Compound & System & Functional & Remark & Result \\
\hline
the gas-phase dissociative electron attachment e⁻ + Si(iPr)F2 → SiF2 + iPr⁻ & - & ωB97M-V//ωB97X-D3(BJ) & not checked against measurements & thermodynamic threshold energy at 0 K 1.60 eV \\
tetragonal P42/nmc HfO$_2$ with Y substituting 6.25% of the cation sites and charge-compensating vacancies on 1.56% of the O sites & clamped to the polar phase's (001) plane at 0% biaxial strain, in its own lowest orientation, one quasi-random Hf30Y2O63 cell & HSE06 on r2SCAN+rVV10 geometries & not checked against measurements; the tetragonal cell is distorted, and is tetragonal only on average & calculated bandgap energy (counting any defect levels) 6.0 eV \\
amorphous In-Ga-Zn-O (In:Ga:Zn = 4:1:1) & In atom (bonded to 6 O; 3.54 Å from the defect) at interstitial H (charge -1; as H on metal; nearest metals In at 1.9 Å, Zn at 2.0 Å, In at 2.0 Å, Ga at 3.2 Å and In at 3.5 Å) & DFT-r2SCAN & such values missed their lab check, which had only other elements; a learned potential made the glass; usually not the lowest form at this charge & C_Q(¹¹⁵In) 234 MHz; quadrupole asymmetry parameter η 0.77 \\
reaction RuF3(NH2)⁺(g) → RuF3(g) + NH2⁺(g) & - & ωB97M-V//ωB97X-D3(BJ) & not checked against measurements & reaction energy for dissociation at 0 K 3.75 eV \\